Simulation summary

Compound, Space group, System, Theory, MLIP molecular adsorption energy of H2 (MLIP-relaxed structures) [eV]
BaCoO2, Cmcm, (010) surface, PET-MAD, -0.25